1. NTi3 (P6322): DFT-r2SCAN volume 13.9 Å3/atom
2. Ga2HTe2Cl (Cm): rev-vdW-DF2 formation enthalpy -0.43 eV atom⁻¹
3. BaCd2I6 (P2/c): DFT-HSE06 theoretical band-gap energy 3.36 eV
4. Na3AlF6 (P-31c): PBEsol, quasi-harmonic to first order PBEsol coefficient of linear thermal expansion (CLTE) at room temperature, averaged over the three axes 26.3 ppm/°C, mode-averaged Grüneisen parameter at room temperature calculated with the PBEsol functional 1.16, PBEsol temperature derivative of pressure at constant volume at room temperature 3.07 MPa/K
5. Cl6MgZn2 (I212121): the Bethe-Salpeter equation (on r2SCAN's bands) E_b^BSE (lowest singlet exciton) 0.967 eV, energy of the first bright exciton relative to the lowest singlet exciton 0.000 meV, energy of the first non-dark singlet exciton relative to the lowest singlet 0.000 meV, total oscillator strength f_tot of the first bright exciton 1.77 per nm³, f_osc (first bright exciton, optimal polarization) 5.3 per nm³, singlet–triplet exchange splitting of the lowest exciton 265.6 meV
6. Hg2O4S (Pmma): DFT-HSE06 theoretical E_g (direct) 3.64 eV
7. O6SbSiY (P312): DFT-HSE06 theoretical E_g (direct) 6.26 eV, density 5.37 g/cm³, decomposition energy ΔE_d (compound minus competing phases) 54 meV/atom
8. Cs2P3 (Fmmm): r2SCAN+rVV10 density 3.40 g/cm³, decomposition energy ΔE_d (compound minus competing phases) -59 meV/atom, atomization energy per atom 3.06 eV atom⁻¹